[HSE06 hybrid DFT] YAl₃N₄ (space group Cm), Sc_Al defect, ordered alloy, Wyckoff position 2a, coordinated by 4 N at an average distance of 1.95 Å (remark: this charge state isn't settled): distance between Sc and its nearest neighbor N in the +2 charge state = 2.05 Å, distance of the Sc atom from the lattice site, charge +2 = 0.62 Å, distance between Sc and its nearest neighbor N in the +1 charge state = 2.02 Å, distance of the Sc atom from the lattice site, charge +1 = 0.16 Å, distance between Sc and its nearest neighbor N in the 0 charge state = 2.02 Å, distance of the Sc atom from the lattice site, charge 0 = 0.13 Å